DFT results

| crystal | symmetry | case | functional | defect formation energy E^f for a mid-gap Fermi level [eV] |
|---|---|---|---|---|
| CdMgO2 | R3m, no. 160 | hydrogen in an interstitial position, optimal growth conditions for forming the defect | r2SCAN with HSE06 band edges | -0.18 |